Compound; Space group; Case; Method; Result; experiment
CrI3; C2/m; -; r2SCAN+rVV10; "D_calc 5.24 g/cm^3; energy relative to competing phases -199 meV/atom; atomization energy per atom 2.67 eV atom⁻¹"; CrI3 (phase not stated): density = 5.32 g/cm³ (298 K), cohesive energy = 2.39 eV per atom (heats of formation)
alpha-CrF4; P42/mnm; -; DFT-r2SCAN; "D_calc 3.33 g/cm^3; atomization energy per atom 4.10 eV atom⁻¹"; CrF4 (amorphous): density = 2.89 g/cm³
AgBiOI2; P21/m; -; DFT-PBEsol; D_calc 7.55 g/cm^3; -
CsPaS3; P63/mmc; -; r2SCAN+rVV10; "D_calc 4.96 g/cm^3; energy relative to competing phases 12 meV/atom; atomization energy per atom 5.21 eV atom⁻¹"; -
rhombohedral ClOY; -; -; DFT-r2SCAN; D_calc 3.91 g/cm^3; -
tetragonal barium holmium zinc oxide BaHo2ZnO5; I4/mcm; -; DFT-PBE; "D_calc 8.23 g/cm^3; energy relative to competing phases 56 meV/atom"; -
pseudocubic CdIn2Se4; -; -; r2SCAN+rVV10; "D_calc 5.46 g/cm^3; energy relative to competing phases -21 meV/atom; atomization energy per atom 3.20 eV atom⁻¹"; density = 5.54 g/cm³ (direct experimental density, not x-ray)
orthorhombic O6RbTaTe; Imma; -; DFT-r2SCAN; "D_calc 5.99 g/cm^3; energy relative to competing phases -85 meV/atom; atomization energy per atom 5.26 eV atom⁻¹"; -
Ba2Ni3Pd12Ag2; R-3m; no spin; DFT-r2SCAN; "D_calc 10.01 g/cm^3; atomization energy per atom 4.02 eV atom⁻¹; density of states at the Fermi level 1.28 per eV per atom"; -
orthorhombic copper magnesium oxide Cu2MgO4; Imma; -; DFT-r2SCAN; "D_calc 5.13 g/cm^3; energy relative to competing phases 116 meV/atom; atomization energy per atom 4.16 eV atom⁻¹; density of states at the Fermi level 0.25 per eV per atom"; -
orthorhombic rubidium magnesium beryllium sulfide Rb2MgBe2S4; C222; -; DFT-PBE; "D_calc 2.75 g/cm^3; energy relative to competing phases 15 meV/atom; atomization energy per atom 3.72 eV atom⁻¹"; -
cubic ThMg16Al12 intermetallic; I-43m; -; DFT-r2SCAN; "D_calc 2.71 g/cm^3; energy relative to competing phases 15 meV/atom; atomization energy per atom 2.70 eV atom⁻¹; density of states at the Fermi level 0.44 per eV per atom"; -
tetragonal IIrSe; P42/mmc; -; rev-vdW-DF2; "D_calc 8.42 g/cm^3; density of states at the Fermi level 0.125 per eV per atom"; -
half-Heusler NiSnZr; F-43m; -; DFT-r2SCAN; "D_calc 7.81 g/cm^3; atomization energy per atom 5.29 eV atom⁻¹"; density = 7.81 g/cm³ (MgAgAs type, X-ray density, X-ray powder diffraction)
monoclinic strontium scandium niobium oxide Sr2ScNbO6; P21/c; -; DFT-r2SCAN; "D_calc 5.19 g/cm^3; atomization energy per atom 6.53 eV atom⁻¹"; -
cubic cesium sodium technetium chloride Cs2NaTcCl6; Fm-3m; -; DFT-r2SCAN; "D_calc 3.56 g/cm^3; energy relative to competing phases 50 meV/atom; atomization energy per atom 3.41 eV atom⁻¹"; -
Si2H4Cl3; P1; -; r2SCAN+D4; "D_calc 1.49 g/cm^3; energy relative to competing phases 96 meV/atom"; -
trigonal F2Ni2O; P-3m1; -; r2SCAN+rVV10; "D_calc 5.57 g/cm^3; energy relative to competing phases 70 meV/atom; atomization energy per atom 4.67 eV atom⁻¹"; -
monoclinic GdPaPt2 intermetallic; P21/m; -; DFT-r2SCAN; "D_calc 14.34 g/cm^3; energy relative to competing phases -16 meV/atom; atomization energy per atom 6.59 eV atom⁻¹; density of states at the Fermi level 0.90 per eV per atom"; -
KFe2As2; I4/mmm; -; DFT-r2SCAN; "D_calc 4.61 g/cm^3; atomization energy per atom 3.55 eV atom⁻¹; density of states at the Fermi level 0.39 per eV per atom"; -
Tl2Cd2Hf3S9; C2/m; -; r2SCAN+rVV10; "D_calc 6.73 g/cm^3; energy relative to competing phases 69 meV/atom; atomization energy per atom 4.69 eV atom⁻¹"; -
FePtGe2; C2/m; -; DFT-r2SCAN; "D_calc 10.69 g/cm^3; atomization energy per atom 4.70 eV atom⁻¹; density of states at the Fermi level 0.466 per eV per atom"; -
tetragonal rubidium silver mercury telluride RbAgHgTe2; I-4m2; -; DFT-r2SCAN; "D_calc 6.59 g/cm^3; energy relative to competing phases 27 meV/atom; atomization energy per atom 2.26 eV atom⁻¹"; -
tetragonal rubidium iron fluoride Rb2FeF5; P4/mmm; -; DFT-r2SCAN; "D_calc 3.50 g/cm^3; atomization energy per atom 4.21 eV atom⁻¹"; -
CePO4; Cmcm; -; r2SCAN+U; "D_calc 5.65 g/cm^3; energy relative to competing phases 392 meV/atom"; CePO4 (P21/c): density = 5.22 g/cm³ (298 K)
rhombohedral BF4K; R3m; -; DFT-PBE; "D_calc 2.25 g/cm^3; energy relative to competing phases 26 meV/atom; atomization energy per atom 4.96 eV atom⁻¹"; BF4K (Pnma): density = 2.505 g/cm³ (293 K)
tetragonal ThIr2Be2 intermetallic; I4/mmm; non-spin-polarized; DFT-r2SCAN; "D_calc 13.53 g/cm^3; atomization energy per atom 6.33 eV atom⁻¹; density of states at the Fermi level 0.337 per eV per atom"; -
orthorhombic thallium mercury tin selenide Tl2HgSnSe4; C222; -; r2SCAN+rVV10; "D_calc 7.54 g/cm^3; energy relative to competing phases 30 meV/atom; atomization energy per atom 2.87 eV atom⁻¹"; Tl2HgSnSe4 (tetragonal, I-42m): density = 7.7871 g/cm³ (X-ray density)
orthorhombic magnesium niobium oxide MgNb2O4; Pnnm; -; DFT-PBE; "D_calc 5.71 g/cm^3; energy relative to competing phases -14 meV/atom; atomization energy per atom 6.50 eV atom⁻¹"; -
orthorhombic O3Sb2; Pna21; -; DFT-PBE; "D_calc 3.96 g/cm^3; energy relative to competing phases 68 meV/atom; atomization energy per atom 4.17 eV atom⁻¹"; O3Sb2 (phase not stated): density = 5.76 g/cm³, cohesive energy = 4.0547 eV per atom (0 K)
Ni3ZnN; Pm-3m; -; DFT-r2SCAN; "D_calc 8.21 g/cm^3; energy relative to competing phases -67 meV/atom; atomization energy per atom 4.22 eV atom⁻¹; density of states at the Fermi level 0.48 per eV per atom"; -
hexagonal LiZr5Ga3 intermetallic; P63/mcm; -; DFT-r2SCAN; "D_calc 6.41 g/cm^3; energy relative to competing phases 32 meV/atom; atomization energy per atom 4.77 eV atom⁻¹; density of states at the Fermi level 0.73 per eV per atom"; -